Compound & Space group & Method & Theoretical density [g/cc] & Atomization energy per atom [eV/atom] \\
\hline
Sc3TaO6 & Ia-3 & DFT-r2SCAN & 5.73 & 7.10 \\